crystal  case  theory  remark  quadrupole coupling C_Q of ¹¹⁵In [MHz]
amorphous phase of InGaZnO4 (270 K/ps quench)  In atom (bonded to 5 O at 2.07 to 2.33 Å) (the lower in coupling of 2 such), undefected host, quenched structure no. 4  LAK on r2SCAN geometries  such values missed their lab check, which had only other elements; a learned potential made the glass  150